Simulation summary

ordered Ga$_{0.5}$Al$_{0.5}$As$_{0.5}$Sb$_{0.5}$ (11$\bar{2}$0) surface in P3m1, 8.4 Å film
functional: PBE+D3(BJ)
electron affinity: 3.71 eV

Ti7CN6 in R-3m, Zr substituting for Ti (site 4 of 4), 4.76% Zr
functional: DFT-PBE
D(E) averaged from about 0.4 eV below to about 0.4 eV above E$_F$: 0.388 states/eV per atom